a-InGaZnO (In:Ga:Zn = 2:1:1), H atom (neighbours In at 1.88 Å (which has 5 O), In at 2.07 Å (4 O), Zn at 2.20 Å (3 O); nearest O at 2.42 and 2.49 Å) at an O vacancy holding two H (charge 0; as two H on metals; the missing O was bonded to 2 In and 2 Zn; nearest metals Zn at 2.0 Å, In at 2.1 Å, In at 2.2 Å, Zn at 2.5 Å and Zn at 3.4 Å) by LAK on r2SCAN geometries (remark: such values missed their lab check, which had only other elements; a learned potential made the glass) → quadrupolar coupling C_Q(²H) 0.052 MHz, EFG asymmetry parameter η 0.19
amorphous InGaZnO4, H atom (of a hydroxyl; nearest O at 1.021 and 1.58 Å; its O has Ga at 1.88 Å (which has 4 O), Zn at 2.28 Å (5 O), In at 2.31 Å (3 O)) at interstitial H (charge -1; as a hydroxyl; nearest metals Ga at 2.3 Å, Ga at 2.5 Å, Zn at 2.8 Å, In at 2.9 Å and In at 3.0 Å) by DFT-r2SCAN (remark: such values missed their lab check, which had only other elements; a learned potential made the glass; it may ionize in a larger cell; metals trap two of the electrons, and in HSE06 such forms are almost never as stable as charge +1; includes a lasting rearrangement of the glass) → quadrupolar coupling C_Q(²H) 0.149 MHz, EFG asymmetry parameter η 0.03
a-InGaZnO (In:Ga:Zn = 1:1:4), H atom (of a hydroxyl; nearest O at 0.968 and 2.75 Å; its O has Ga at 1.94 Å (which has 5 O), Zn at 2.03 Å (4 O)) at interstitial H (charge +1; as a hydroxyl; nearest metals Ga at 2.5 Å, Zn at 2.5 Å, Zn at 2.6 Å, Zn at 2.7 Å and In at 2.8 Å) by HSE06 on r2SCAN geometries (remark: such values missed their lab check, which had only other elements; a learned potential made the glass) → quadrupolar coupling C_Q(²H) 0.298 MHz, EFG asymmetry parameter η 0.06
amorphous In-Ga-Zn oxide (In:Ga:Zn = 2:1:2), H atom (of a hydroxyl; nearest O at 0.971 and 2.15 Å; its O has Ga at 2.02 Å (which has 5 O), Ga at 2.02 Å (5 O), Zn at 2.29 Å (5 O)) at interstitial H (charge -1; as a hydroxyl; nearest metals Ga at 2.5 Å, Ga at 2.6 Å, Zn at 2.7 Å, Zn at 2.7 Å and Zn at 3.0 Å) by DFT-r2SCAN (remark: such values missed their lab check, which had only other elements; a learned potential made the glass; it may ionize in a larger cell; metals trap two of the electrons, and in HSE06 such forms are almost never as stable as charge +1; includes a lasting rearrangement of the glass) → quadrupolar coupling C_Q(²H) 0.279 MHz, EFG asymmetry parameter η 0.07
amorphous indium-zinc oxide (1:2 In:Zn), H atom (neighbours In at 1.79 Å (which has 4 O), In at 2.16 Å (5 O), In at 2.44 Å (3 O); nearest O at 2.60 and 2.72 Å) at an O vacancy holding one H (charge -1; as H on metal; the missing O was bonded to 4 In; nearest metals In at 1.9 Å, In at 2.2 Å, In at 2.3 Å, In at 2.7 Å and Zn at 2.9 Å) by LAK on r2SCAN geometries (remark: such values missed their lab check, which had only other elements; a learned potential made the glass; it may ionize in a larger cell; metals trap two of the electrons, and in HSE06 such forms are almost never as stable as charge +1) → quadrupolar coupling C_Q(²H) 0.062 MHz, EFG asymmetry parameter η 0.18
amorphous gallium-zinc oxide (1:2 Ga:Zn), H atom (of a hydroxyl; nearest O at 0.967 and 2.49 Å; its O has Zn at 1.89 Å (which has 4 O), Zn at 2.13 Å (6 O)) at interstitial H (charge -1; as a hydroxyl; nearest metals Ga at 2.3 Å, Zn at 2.3 Å, Zn at 2.4 Å, Zn at 2.6 Å and Zn at 2.7 Å) by LAK on r2SCAN geometries (remark: such values missed their lab check, which had only other elements; a learned potential made the glass; metals trap two of the electrons, and in HSE06 such forms are almost never as stable as charge +1; includes a lasting rearrangement of the glass) → quadrupolar coupling C_Q(²H) 0.294 MHz, EFG asymmetry parameter η 0.04
a-InGaZnO (In:Ga:Zn = 5:1:3), H atom (neighbours In at 1.76 Å (which has 5 O), Ga at 2.04 Å (4 O); nearest O at 2.49 and 2.54 Å) at interstitial H (charge -1; as H on metal; nearest metals In at 1.8 Å, Ga at 2.0 Å, Ga at 2.6 Å, Zn at 2.8 Å and In at 3.4 Å) by DFT-r2SCAN (remark: such values missed their lab check, which had only other elements; a learned potential made the glass; usually not the lowest form at this charge) → quadrupolar coupling C_Q(²H) 0.063 MHz, EFG asymmetry parameter η 0.20
amorphous Ga2O3, H atom (of a hydroxyl; nearest O at 1.006 and 1.57 Å; its O has Ga at 1.84 Å (which has 4 O), Ga at 1.87 Å (5 O)) at interstitial H (charge +1; as a hydroxyl; nearest metals Ga at 2.3 Å, Ga at 2.4 Å, Ga at 2.4 Å, Ga at 2.8 Å and Ga at 3.0 Å) by HSE06 on r2SCAN geometries (remark: such values missed their lab check, which had only other elements; a learned potential made the glass) → quadrupolar coupling C_Q(²H) 0.178 MHz, EFG asymmetry parameter η 0.11
amorphous indium-zinc oxide (1:3 In:Zn), H atom (neighbours Zn at 1.64 Å (which has 3 O), In at 1.95 Å (5 O); nearest O at 2.73 and 2.74 Å) at an O vacancy holding one H (charge +1; as H on metal; the missing O was bonded to 2 In and 1 Zn; nearest metals Zn at 1.8 Å, In at 2.1 Å, Zn at 2.7 Å, In at 2.7 Å and Zn at 2.9 Å) by LAK on r2SCAN geometries (remark: such values missed their lab check, which had only other elements; a learned potential made the glass; includes a lasting rearrangement of the glass) → quadrupolar coupling C_Q(²H) 0.078 MHz, EFG asymmetry parameter η 0.08
amorphous indium-gallium oxide (1:1 In:Ga), H atom (neighbours Ga at 1.62 Å (which has 3 O), In at 2.01 Å (5 O); nearest O at 2.65 and 2.71 Å) at an O vacancy holding one H (charge +1; as H on metal; the missing O was bonded to 1 In and 2 Ga; nearest metals Ga at 1.7 Å, In at 2.2 Å, Ga at 2.8 Å, In at 3.4 Å and Ga at 3.6 Å) by HSE06 on r2SCAN geometries (remark: such values missed their lab check, which had only other elements; a learned potential made the glass; includes a lasting rearrangement of the glass) → quadrupolar coupling C_Q(²H) 0.083 MHz, EFG asymmetry parameter η 0.18
a-InGaZnO (In:Ga:Zn = 4:2:3), H atom (neighbours Ga at 1.52 Å (which has 3 O); nearest O at 2.15 and 2.50 Å) at an O vacancy holding one H (charge -1; as H on metal; the missing O was bonded to 2 In and 2 Ga; nearest metals In at 1.5 Å, Zn at 1.7 Å, In at 2.3 Å, Ga at 2.8 Å and Ga at 3.7 Å) by DFT-r2SCAN (remark: such values missed their lab check, which had only other elements; a learned potential made the glass; metals trap two of the electrons, and in HSE06 such forms are almost never as stable as charge +1) → quadrupolar coupling C_Q(²H) 0.087 MHz, EFG asymmetry parameter η 0.01
amorphous In-Ga-Zn oxide (In:Ga:Zn = 4:1:1), H atom (neighbours In at 1.89 Å (which has 5 O), Zn at 2.01 Å (4 O), In at 2.04 Å (5 O); nearest O at 2.52 and 2.55 Å) at interstitial H (charge -1; as H on metal; nearest metals In at 1.9 Å, Zn at 2.0 Å, In at 2.0 Å, Ga at 3.2 Å and In at 3.5 Å) by LAK on r2SCAN geometries (remark: such values missed their lab check, which had only other elements; a learned potential made the glass; usually not the lowest form at this charge) → quadrupolar coupling C_Q(²H) 0.029 MHz, EFG asymmetry parameter η 0.82
amorphous indium-gallium oxide (3:1 In:Ga), H atom (of a hydroxyl; nearest O at 0.979 and 1.91 Å; its O has In at 2.17 Å (which has 6 O), Ga at 2.17 Å (6 O), In at 2.34 Å (5 O)) at an O vacancy holding two H (charge +2; as one H on metal and a hydroxyl; the missing O was bonded to 3 In; nearest metals In at 1.8 Å, In at 2.2 Å, In at 2.3 Å, In at 3.7 Å and In at 3.7 Å) by DFT-r2SCAN (remark: such values missed their lab check, which had only other elements; a learned potential made the glass) → quadrupolar coupling C_Q(²H) 0.257 MHz, EFG asymmetry parameter η 0.03
amorphous In-Ga-Zn oxide (In:Ga:Zn = 10:1:1), H atom (neighbours In at 1.79 Å (which has 3 O), In at 2.06 Å (5 O); nearest O at 2.51 and 2.77 Å) at an O vacancy holding one H (charge +1; as H on metal; the missing O was bonded to 3 In; nearest metals In at 1.8 Å, In at 2.2 Å, In at 2.3 Å, In at 3.2 Å and In at 3.6 Å) by HSE06 on r2SCAN geometries (remark: such values missed their lab check, which had only other elements; a learned potential made the glass) → quadrupolar coupling C_Q(²H) 0.065 MHz, EFG asymmetry parameter η 0.33
amorphous gallium-zinc oxide (5:1 Ga:Zn), H atom (neighbours Ga at 1.62 Å (which has 3 O), Ga at 1.67 Å (3 O); nearest O at 2.57 and 2.63 Å) at an O vacancy holding one H (charge +1; as H on metal; the missing O was bonded to 3 Ga; nearest metals Ga at 1.7 Å, Ga at 1.8 Å, Ga at 2.2 Å, Ga at 3.5 Å and Ga at 3.5 Å) by DFT-r2SCAN (remark: such values missed their lab check, which had only other elements; a learned potential made the glass) → quadrupolar coupling C_Q(²H) 0.106 MHz, EFG asymmetry parameter η 0.11
amorphous In-Ga-Zn oxide (In:Ga:Zn = 1:3:2), H atom (neighbours Ga at 1.56 Å (which has 3 O), Zn at 1.84 Å (4 O); nearest O at 2.58 and 2.62 Å) at an O vacancy holding one H (charge +1; as H on metal; the missing O was bonded to 2 Ga and 1 Zn; nearest metals Ga at 1.7 Å, Zn at 1.9 Å, Ga at 2.1 Å, Ga at 2.9 Å and In at 3.5 Å) by DFT-r2SCAN (remark: such values missed their lab check, which had only other elements; a learned potential made the glass) → quadrupolar coupling C_Q(²H) 0.089 MHz, EFG asymmetry parameter η 0.16
amorphous In-Ga-Zn oxide (In:Ga:Zn = 2:3:1), H atom (neighbours Ga at 1.69 Å (which has 4 O), In at 1.93 Å (5 O); nearest O at 2.55 and 2.64 Å) at an O vacancy holding one H (charge -1; as H on metal; the missing O was bonded to 1 In and 2 Ga; nearest metals Ga at 2.0 Å, In at 2.1 Å, Ga at 2.2 Å, Ga at 2.6 Å and Ga at 3.4 Å) by HSE06 on r2SCAN geometries (remark: such values missed their lab check, which had only other elements; a learned potential made the glass; it may ionize in a larger cell; metals trap two of the electrons, and in HSE06 such forms are almost never as stable as charge +1) → quadrupolar coupling C_Q(²H) 0.073 MHz, EFG asymmetry parameter η 0.19
amorphous indium-gallium oxide (1:5 In:Ga), H atom (neighbours Ga at 1.53 Å (which has 3 O); nearest O at 2.38 and 2.65 Å) at interstitial H (charge -1; as H on metal; nearest metals Ga at 1.5 Å, Ga at 2.8 Å, Ga at 3.1 Å, Ga at 3.3 Å and In at 3.4 Å) by HSE06 on r2SCAN geometries (remark: such values missed their lab check, which had only other elements; a learned potential made the glass; usually not the lowest form at this charge) → quadrupolar coupling C_Q(²H) 0.082 MHz, EFG asymmetry parameter η 0.04
a-InGaZnO (In:Ga:Zn = 1:3:6), H atom (neighbours Ga at 1.73 Å (which has 3 O), Zn at 1.85 Å (3 O), Zn at 2.15 Å (3 O); nearest O at 2.68 and 2.75 Å) at an O vacancy holding two H (charge +2; as one H on metal and a hydroxyl; the missing O was bonded to 1 In, 1 Ga and 2 Zn; nearest metals Ga at 1.9 Å, Zn at 2.0 Å, Zn at 2.2 Å, In at 3.1 Å and Ga at 3.5 Å) by LAK on r2SCAN geometries (remark: such values missed their lab check, which had only other elements; a learned potential made the glass; the sign means little, as η is near 1) → quadrupolar coupling C_Q(²H) 0.039 MHz, EFG asymmetry parameter η 0.85
amorphous In-Ga-Zn oxide (In:Ga:Zn = 2:1:3), H atom (of a hydroxyl; nearest O at 0.984 and 1.78 Å; its O has Ga at 1.90 Å (which has 4 O), In at 2.61 Å (6 O)) at interstitial H (charge +1; as a hydroxyl; nearest metals Ga at 2.4 Å, In at 2.6 Å, In at 2.7 Å, In at 2.8 Å and In at 3.1 Å) by LAK on r2SCAN geometries (remark: such values missed their lab check, which had only other elements; a learned potential made the glass) → quadrupolar coupling C_Q(²H) 0.229 MHz, EFG asymmetry parameter η 0.08
amorphous In-Ga-Zn oxide (In:Ga:Zn = 1:1:2), H atom (of a hydroxyl; nearest O at 1.000 and 1.63 Å; its O has Zn at 1.97 Å (which has 6 O), Ga at 2.17 Å (5 O), In at 2.22 Å (5 O)) at interstitial H (charge -1; as a hydroxyl; nearest metals Zn at 2.5 Å, Zn at 2.5 Å, Zn at 2.6 Å, Ga at 2.7 Å and In at 2.8 Å) by HSE06 on r2SCAN geometries (remark: such values missed their lab check, which had only other elements; a learned potential made the glass; metals trap two of the electrons, and in HSE06 such forms are almost never as stable as charge +1; includes a lasting rearrangement of the glass) → quadrupolar coupling C_Q(²H) 0.188 MHz, EFG asymmetry parameter η 0.03
a-InGaZnO (In:Ga:Zn = 5:1:6), H atom (of a hydroxyl; nearest O at 0.992 and 1.71 Å; its O has Zn at 2.07 Å (which has 4 O), Zn at 2.11 Å (4 O), In at 2.23 Å (5 O)) at interstitial H (charge -1; as a hydroxyl; nearest metals Zn at 2.1 Å, In at 2.4 Å, Zn at 2.5 Å, Zn at 2.6 Å and Zn at 2.9 Å) by LAK on r2SCAN geometries (remark: such values missed their lab check, which had only other elements; a learned potential made the glass; the structure isn't a minimum in HSE06; it may ionize in a larger cell; metals trap two of the electrons, and in HSE06 such forms are almost never as stable as charge +1; includes a lasting rearrangement of the glass) → quadrupolar coupling C_Q(²H) 0.208 MHz, EFG asymmetry parameter η 0.07
amorphous indium-zinc oxide (2:1 In:Zn), H atom (of a hydroxyl; nearest O at 0.979 and 2.04 Å; its O has In at 2.19 Å (which has 5 O), In at 2.25 Å (6 O), In at 2.42 Å (6 O)) at an O vacancy holding two H (charge +2; as one H on metal and a hydroxyl; the missing O was bonded to 4 In; nearest metals In at 2.1 Å, In at 2.2 Å, In at 2.7 Å, In at 3.1 Å and In at 3.5 Å) by HSE06 on r2SCAN geometries (remark: such values missed their lab check, which had only other elements; a learned potential made the glass) → quadrupolar coupling C_Q(²H) 0.256 MHz, EFG asymmetry parameter η 0.08
a-InGaZnO (In:Ga:Zn = 2:2:1), H atom (neighbours Zn at 1.68 Å (which has 4 O), Ga at 1.69 Å (4 O); nearest O at 2.56 and 2.56 Å) at interstitial H (charge -1; as H on metal; nearest metals Zn at 1.7 Å, Ga at 1.7 Å, Ga at 3.1 Å, Ga at 3.4 Å and Zn at 3.5 Å) by HSE06 on r2SCAN geometries (remark: such values missed their lab check, which had only other elements; a learned potential made the glass; usually not the lowest form at this charge) → quadrupolar coupling C_Q(²H) 0.064 MHz, EFG asymmetry parameter η 0.52